Computed values

compound	case	method	remark	result
Cd adatom on a free-standing 1T-PtSe₂ monolayer containing a single top-layer Se vacancy	where it lands from below	r²SCAN+rVV10	this method missed its lab check	signed height from the midplane of the layer, positive above -3.29 Å
one W atom on free-standing single-layer trigonal-prismatic (1H) MoS₂ with one top-face S vacancy, at 6% biaxial tensile strain	where it lands from below	r²SCAN+rVV10	this method missed its lab check	signed height from the midplane of the layer, positive above -1.10 Å
Bi adatom on a free-standing 1T-TiS₂ monolayer containing a single top-layer S vacancy	at the transition state for passing through	r²SCAN+rVV10	-	signed height from the midplane of the layer, positive above -1.93 Å; net atomic charge of Bi from Bader analysis 0.70 e; site-projected moment of Bi (Hirshfeld scheme) 0.04 μ_B; net spin moment 3 μ_B; r_min(Bi–S) 2.59 Å; r_min(Bi–Ti) 2.97 Å
Ta adatom on a free-standing 1T-ZrS₂ monolayer containing a single top-layer S vacancy	where it lands from below	r²SCAN+rVV10	this method missed its lab check	signed height from the midplane of the layer, positive above -1.98 Å
one Ir atom on a free-standing 1H-MoSe₂ sheet with an O impurity on one Se site of the upper surface	at its deepest site	r²SCAN+rVV10	-	signed height from the midplane of the layer, positive above 1.30 Å; net atomic charge of Ir from Bader analysis -0.34 e; site-projected moment of Ir (Hirshfeld scheme) 0.26 μ_B; net spin moment 1 μ_B; r_min(Ir–Mo) 2.23 Å; r_min(Ir–Se) 2.34 Å
one Pd atom on free-standing single-layer trigonal-prismatic (1H) MoS₂ with one top-face S vacancy, at 4% biaxial tensile strain	where it lands from below	r²SCAN+rVV10	this method missed its lab check	signed height from the midplane of the layer, positive above -2.71 Å
Ti adatom on free-standing 1L 1H-WSe₂ with one V_W point defect	where it lands from above	r²SCAN+rVV10	this method missed its lab check	signed height from the midplane of the layer, positive above 0.00 Å
one Nb atom on a free-standing 1H-MoS₂ sheet with an O impurity on one S site of the upper surface	at the transition state for passing through	r²SCAN+rVV10	-	signed height from the midplane of the layer, positive above -0.93 Å; net atomic charge of Nb from Bader analysis 1.56 e; site-projected moment of Nb (Hirshfeld scheme) 0.18 μ_B; net spin moment 1 μ_B; r_min(Nb–O) 2.01 Å; r_min(Nb–S) 2.32 Å
one Ag atom on free-standing monolayer 1H-MoSe2 with one Se vacancy in the upper face	where it lands from above	r²SCAN+rVV10	this method missed its lab check	signed height from the midplane of the layer, positive above 2.05 Å
Cs adatom on a free-standing 1T-PtSe₂ monolayer containing a single top-layer Se vacancy	where it lands from above	r²SCAN+rVV10	this method missed its lab check	signed height from the midplane of the layer, positive above 3.09 Å
one Ga atom on free-standing monolayer 1T-TiS2 with one S vacancy in the upper face	where it lands from below	r²SCAN+rVV10	this method missed its lab check	signed height from the midplane of the layer, positive above -3.12 Å
one Al atom on suspended single-layer h-BN with a 21.8° tilt GB made of 5-7 rings, B-B bonded	where it lands from above	r²SCAN+rVV10	this method missed its lab check	signed height from the midplane of the layer, positive above 2.24 Å
one Ag atom on free-standing single-layer trigonal-prismatic (1H) MoS₂ with one top-face S vacancy, at 2% biaxial tensile strain	where it lands from above	r²SCAN+rVV10	this method missed its lab check	signed height from the midplane of the layer, positive above 2.03 Å
one Ru atom on free-standing single-layer trigonal-prismatic (1H) MoS₂ with one top-face S vacancy, at 2% biaxial tensile strain	where it lands from above	r²SCAN+rVV10	this method missed its lab check	signed height from the midplane of the layer, positive above 1.85 Å
single Li atom on freestanding 1H-MoTe₂ monolayer with one Te vacancy in the top Te layer	at the transition state for passing through	r²SCAN+rVV10	-	signed height from the midplane of the layer, positive above -0.89 Å; net atomic charge of Li from Bader analysis 0.80 e; site-projected moment of Li (Hirshfeld scheme) 0.03 μ_B; net spin moment 1 μ_B; r_min(Li–Te) 2.39 Å; r_min(Li–Mo) 2.44 Å
one Cu atom on a free-standing 1H-MoS₂ sheet with an O impurity on one S site of the upper surface	where it lands from below	r²SCAN+rVV10	this method missed its lab check	signed height from the midplane of the layer, positive above -2.75 Å